Calculated properties

According to HSE06 on r²SCAN geometries, an O atom (bonded to 3 In; 2.87 Å from the defect) at interstitial H (charge -1; as H on metal; nearest metals Zn at 1.6 Å, In at 2.0 Å, Zn at 2.5 Å, Zn at 2.5 Å and Ga at 3.0 Å) in amorphous InGaZnO$_4$ (remark: such values missed their lab check; a learned potential made the glass; usually not the lowest form at this charge) has an oxygen-17 quadrupolar coupling C_Q of 3.67 MHz.